Calculated properties

amorphous Si₃N₄ (NH₂: 4.3 nm⁻², NH: 4.3 nm⁻²), O atom (in CH3O3S; bonded to S; one of 2 alike) of reacted MeSO3H (split into CH3O3S (on Si) and H (on N)), adsorption density 0.86 nm⁻² by r2SCAN on r2SCAN+rVV10 geometries (remark: one small patch, and a learned potential made the glass; the surface is metastable, as it has a lower form; other products may be lower) -> Q_Bader of O (ground state) -1.33 e, final-state partial charge on O from Bader analysis, including the charge of the core hole -0.73 e, Bader electrons gained by the adsorbate upon core-hole creation (overestimates the charge transfer) 0.09
H-terminated Si₀.₅Ge₀.₅(100)-(2×1) (one H per dimer atom), band of the bend of GeH bonded to two Ge and Si (mixed with the bend of GeH bonded to Ge and two Si; 2 modes per cell), lateral cell size 1.2 nm² by r2SCAN+rVV10 (remark: one random arrangement of the alloy) -> intensity-weighted ⟨ν̃_harm⟩ 557 cm^-1, harmonic wavenumber with deuterium substituted for hydrogen 400 cm^-1
gas-phase dissociative electron attachment e⁻ + IrCp(NMe3) → IrCp⁻ + NMe3 by ωB97M-V//ωB97X-D3(BJ) (remark: not checked against measurements) -> thermodynamic threshold energy at 0 K 0.70 eV
one Au atom on free-standing monolayer 1T-PtSe2 with one Se vacancy in the upper face by HSE06+rVV10 on r2SCAN+rVV10 geometries (remark: not checked against measurements; from below, a trap on the path costs more to leave) -> Eb(top→bottom) through the sheet, referenced to the landing site 2.68 eV, bottom-to-top penetration barrier (Eb) from the as-landed adsorbed state 0.64 eV
Ni at the Σ5 (310)[001] symmetric tilt grain boundary in fcc Rh, substituting for Rh, 4.38 solute atoms per nm² by DFT-r2SCAN (remark: the functionals differ on the solute's moment) -> magnetic moment of the Ni solute 0.76 μB
GaAs(110) (clean surface), C atom (in C2H6Ga; bonded to 3 H and Ga; one of 2 alike) of reacted GaMe3 (split into C2H6Ga (on As) and CH3 (on Ga)), adsorption density 0.74 nm⁻² by HSE06 ΔSCF on r2SCAN+rVV10 geometries (remark: its lab check passed, but had no case like this; other products may be lower) -> C 1s XPS binding energy referred to the vacuum level of the surface before adsorption and calibrated to a single measured peak 288.79 eV
organosilicate glass (SiCOH) with CH3/Si = 1 (Si₂₂C₂₂O₃₃H₆₆ model), reaction Si-CH3 + HF → Si-F + CH4 of one molecule with one Si-CH3 bond, in the activated complex, from one site chosen for its low-lying saddle point, scissile bond 1.85 Å, target Si with a first shell of 2 O and 2 C, leaving C with 3 H and 1 Si at 111°, 111° and 113° to the scissile bond by r2SCAN+rVV10 (remark: the glass is a bond-switching model) -> net Bader charge of the silicon atom under attack 3.07 e, Bader charge q(C) of the leaving atom -0.68 e, AIM charge on the fluorine atom from the reactant molecule -0.80 e, partial charge (Bader) on the transferred H 0.44 e
initially clean Ag(111) after adsorption of 1.2 I atoms per nm², lateral cell area of 0.86 nm² by r2SCAN+rVV10 (remark: from a provisional projection) -> average ICOHP(I–Ag) (added I at fcc site, bound to 3 Ag) -0.92 eV, average order of the I–Ag bonds as given by ICOBI for added iodine occupying an fcc hollow and attached to 3 Ag 0.17
ionizing electron–P(SH)₂ collision in the gas phase that yields the P(SH) cation, a neutral SH fragment and 2 free electrons by PBE0-D3(BJ)//ωB97X-D3(BJ) (remark: not checked against measurements) -> thermodynamic threshold energy at 0 K 11.16 eV
amorphous SiO2 with 4.1 OH per nm², reaction O-H* + MoO2Cl2 → O-MoO2Cl* + HCl at a full inhibitor layer of 2,2,6,6-tetramethyl-3,5-heptanedione (enol) (bound by Hthd + OH* → C11H19O2* + H2O; 1.4 per nm²), 1.45 nm² cell, gas at 10 Pa by transition-state theory on r2SCAN+rVV10 (remark: not checked against measurements; one patch of a glass that a learned potential made; the reference layer relaxed to a lower form; the slab has a lower form; with estimated vibrations) -> log10 of the site-normalised net rate (s⁻¹) at 250 °C, parallel reactions not considered -2.0, log10 of the site-normalised net rate (s⁻¹) at 400 °C, parallel reactions not considered -1.6, log10 of the site-normalised net rate (s⁻¹) at 550 °C, parallel reactions not considered -1.4
Si2H6 adsorbed on Si-terminated PtSi(011) (axes b < a < c) by RPBE//rev-vdW-DF2 (remark: the same calculation in rev-vdW-DF2 missed its lab check) -> adsorption energy (negative values indicate binding) 0.22 eV, formation energy (reference species: SiH₄(g), H₂(g)) 0.34 eV
bare Ir(111), O atom (bonded to H and C) of intact adsorbed HCOOH, coverage 0.98 per nm² by PBEsol ΔSCF on r2SCAN+rVV10 geometries -> O 1s core-level binding energy (CLBE, Fermi-level reference, aligned to one measured peak) 533.14 eV
orthorhombic IrNb (Pmma), structure optimized with r2SCAN, axes chosen so that a > c > b by PBEsol + Boltzmann transport with a constant relaxation time (remark: the same calculation in r2SCAN missed its lab check on Hall coefficients for a constant mean free path) -> low-field ordinary Hall constant at 295 K for a field applied along the a direction (positive if hole-like) 1.28 ×10⁻¹⁰ m³/C, ordinary low-field Hall coefficient RH for B ∥ b at 295 K (negative for electrons) 1.74 ×10⁻¹⁰ m³/C, low-field ordinary RH (295 K, H ∥ c) 0.832 ×10⁻¹⁰ m³/C, low-field ordinary Hall constant at 295 K, averaged over field directions (positive if hole-like) 1.28 ×10⁻¹⁰ m³/C
gas-phase ion-pair formation e⁻ + SeH(OtBu) → Se(OtBu)⁺ + H⁻ + e⁻ by r2SCAN-D4//ωB97X-D3(BJ) (remark: not checked against measurements) -> thermodynamic threshold energy at 0 K 10.24 eV
diamond cubic Si, substitutional Ta atom, total magnetization (μB): 1 for q = 0, 2 for q = -1 by DD-r2SCAN (remark: such values missed their lab check) -> Eem for electron capture at q = 0 (vertical, if radiative) 0.39 eV, vertical photoionization energy for electron emission from charge state -1 0.46 eV, vertical luminescence energy for valence-band hole capture, initial defect charge -1 0.69 eV, vertical valence-band-to-defect transition energy, initial charge 0 0.76 eV
the gas-phase reaction PMe2(NHtBu) → PMe2 + NHtBu by ωB97M-V//PBE0-D3(BJ) (remark: not checked against measurements) -> bond strength as the dissociation enthalpy at T = 298 K 322.7 kJ/mol, ΔG (298 K, 1 bar) 265 kJ/mol, ΔG (500 K, 1 bar) 225 kJ/mol, ΔG (700 K, 1 bar) 185 kJ/mol
gas-phase dissociative ionization e⁻ + IrCp(CO)(SMe2) → Ir(CO)(SMe2) + Cp⁺ + 2 e⁻ by ωB97M-V//ωB97X-D3(BJ) (remark: not checked against measurements) -> thermodynamic threshold energy at 0 K 11.83 eV
NaTl-type LiZn (Fd3̄m) by RPBE + Boltzmann transport (remark: the same calculation in r2SCAN missed its lab check) -> electron mean free path λ at 295 K, from the ρλ product and the phonon-limited resistivity 10.2 nm, current-weighted electron mean free path at 295 K 10.6 nm
Si dangling bond with two Si and one O back bonds near the Si(001)/Al₂O₃ interface, 0.6 Å into the Si from interface 1, the upper (001) face of Si against Al2O3, total charge 0, reaction: Si• + HCl → Si-Cl + H by r2SCAN+rVV10 (remark: one path at one site in one model; the released atom ends up bonded, not free; the products have a lower arrangement; not checked against measurements) -> final-state energy on the reaction path, measured from the unreacted neutral dangling bond and isolated HCl -0.11 eV
Cl on S's site beside Cl on S's site in the same plane in free-standing monolayer 2H-WS2 by r2SCAN+rVV10+SOC (remark: such values missed their lab check) -> transition level ε(+/2+) measured from the VBM -0.04 eV, transition level ε(+/2+) measured down from the CBM 1.75 eV, (+2/+1) transition level referenced to vacuum -5.77 eV, transition level ε(0/+) measured from the VBM 0.89 eV, transition level ε(0/+) measured down from the CBM 0.82 eV, (+1/0) transition level referenced to vacuum -4.83 eV
an isolated pair of neutral Ar and Tc atoms, lowest electronic state found, relative to the separate atoms by scalar-relativistic r2SCAN (remark: not checked against measurements) -> two-body interaction energy at 0.25 Å separation 8300.1 eV, two-body interaction energy at 0.3 Å separation 5492.0 eV, two-body interaction energy at 0.35 Å separation 3823.6 eV, two-body interaction energy at 0.4 Å separation 2659.5 eV, two-body interaction energy at 0.45 Å separation 1900.9 eV, two-body interaction energy at 0.5 Å separation 1400.9 eV
cubic BAs (F-43m), Co on B's site, in its lowest form at each charge by DFT-HSE06 (remark: not checked against measurements) -> relaxation volume at charge -1, Fermi level at the top of the valence band 13.0 Å3, relaxation volume ΔV_rel of the -1 charge state, Fermi energy at the conduction band edge 14.0 Å3, gradient of formation energy against tensile biaxial strain, (001) plane, charge -1, p-type limit (EF at VBM) -179 meV/%, formation energy strain slope, uniaxial tension ∥ [110], q = -1, EF − E_VBM = 0 -88 meV/%
reaction MoCl(CO)₃(g) + e⁻ → Mo(CO)₃⁻(g) + Cl(g) by r2SCAN-D4//ωB97X-D3(BJ) (remark: not checked against measurements) -> thermodynamic threshold energy at 0 K 2.31 eV
reaction Co(tmeda)Cl2* + H* → Co(tmeda)Cl* + HCl* on Al/Co-terminated CoAl(110), tmeda: tetramethylethylenediamine by RPBE//rev-vdW-DF2 (remark: this method puts whole depositions too far uphill; may include the slab's own magnetism) -> reaction energy at infinite separation of the adsorbed species 0.78 eV
Si₂H₆ adsorbed on the hydroxylated monoclinic HfO₂ (1̄11) surface (2.3 terminal OH/nm² and 2.3 bridging OH/nm²), not dissociated, surface concentration 0.76E14 cm-2 by HSE06-D3//r2SCAN+rVV10 (remark: not checked against measurements) -> E_ads (negative for stable adsorption) -0.97 eV
clean NiSi(010) surface (indexed in Pnma with b as the shortest axis), O atom (bonded to 2 Si of the surface) of adsorbed atomic O, adsorption density 0.89 nm⁻² by r2SCAN ΔSCF on r2SCAN+rVV10 geometries (remark: not checked against measurements; the thin slab distorts; the surface is metastable, as it has a lower form; a bond of the surface opens) -> O 1s binding energy shift relative to O bonded to 2 H in gas-phase H₂O, with the work function of the adsorbate-free surface added -4.77 eV, initial-state (IS) shift of the O 1s core-electron binding energy from that of O attached to 2 H in gaseous H₂O, corrected by adding the adsorbate-free surface's work function 0.52 eV, core-hole relaxation component of the oxygen 1s binding energy shift relative to O bonded to 2 H in an isolated H₂O molecule, vacuum-aligned by adding the work function of the adsorbate-free slab -5.29 eV
polar orthorhombic (Pca21) HfO2 with Ba on 3.12% of the cation sites and compensating vacancies on 1.56% of the O sites, (001) film at 0% biaxial strain, one quasi-random Hf31BaO63 cell by DFT (LDA) (remark: not checked against measurements) -> a-axis lattice parameter 5.202 angstrom, lattice parameter b 4.979 angstrom, unit-cell edge c 5.023 angstrom
cubic OsSi (Pm3̄m), 0.2 at.% Si-rich by PBEsol + dilute-defect thermodynamics (remark: the same calculation in r2SCAN missed its lab check on diffusion in compounds; a lower path may exist) -> Q_eff for diffusion via divacancies at 300 °C, E_f + Em 5.04 eV, total effective activation energy Q for diffusion by Os_i at 300 °C, sum of interstitial formation and migration terms 10.51 eV
Sn on Ti's site in amorphous Ti42C17N41, mean over sites by PBEsol on r2SCAN geometries (remark: not checked against measurements; a learned potential made the glass; some hops differ from the host atom's; some hops end in hardly any well; sites were chosen for an easy hop of the host's atom) -> vacancy-hop activation energy relative to Ti self-diffusion (migration barrier difference minus binding energy) -1.40 eV
(2×2)-O/Ru(0001) (0.25 ML, hcp hollow), Cl atom (bonded to B) of intact adsorbed BCl3, adsorption density 0.99 nm⁻² by PBEsol ΔSCF on r2SCAN+rVV10 geometries (remark: its lab check passed, but had no case like this; at best metastable, as a reacted form is lower) -> Cl 2p3/2 core-level binding energy (CLBE, Fermi-level reference, aligned to one measured peak) 198.73 eV
tetragonal Al₂Cu (I4/mcm), free-standing [001] nanowire (d = 1.35 nm), 48 atoms per unit cell, composition Al₃₂Cu₁₆ by DFT-r2SCAN (remark: not checked against measurements; partly reconstructed from the ideal cut) -> excess energy with respect to bulk at 0 K 0.359 eV per atom, energy relative to bulk, normalised to the nominal surface area (T = 0 K) 1.35 J/m2
gaseous Hf(OSiH2OSiH2OH)(CH3O)2Cp by ωB97X-D3(BJ) -> magnitude of the dipole moment 2.19 D